Simulation summary

Within BEEF-vdW, a neutral vacant strontium site (Va_Sr) (site 2 of 2) in rhombohedral Sr2NiCu [R3m] (28-atom cell) is found to have an average DOS within approximately ±0.4 eV of the Fermi level of 0.691 states/eV per atom.
Within GGA-PBEsol, a manganese dopant on a vanadium site (Mn_V) in A15 V3Co (1 in 24) is found to have an average DOS within approximately ±0.4 eV of the Fermi level of 1.099 states/eV per atom, a spin polarization near EF of 0.67 %, a total spin moment per cell of 0.968 Bohr magnetons and a highest spin moment of any atom of 0.874 Bohr magnetons.
Within HSE06 hybrid DFT, a calcium dopant on a magnesium site (Ca_Mg) (13-fold site) in orthorhombic Mg5Pd2Cu [Pbam] (1 in 20) is found to have an average DOS within approximately ±0.4 eV of the Fermi level of 0.294 states/eV per atom.
A lead dopant on a ruthenium site (Pb_Ru) in tetragonal Ru2Al3 [I4/mmm] (1 in 18) was studied in GAM, where its average DOS within approximately ±0.4 eV of the Fermi level equals 0.269 states/eV per atom.